DFT results

RhCe2N3 [Immm, #71] by r2SCAN => atomic volume 13.9 Å³ per atom
Ir3Rh [I4/mmm, #139] by r2SCAN => lightness (L*) 90, colour parameter a* 0.00, colour coordinate b* -1, C* 1